Simulation summary

compound, space group, method, transverse acoustic velocity v_T in polycrystalline form [km s⁻¹], elastic-constant Debye temperature T_D [K]
Mg2AlGa3O8, #166, r2SCAN meta-GGA, 4.338, 665.6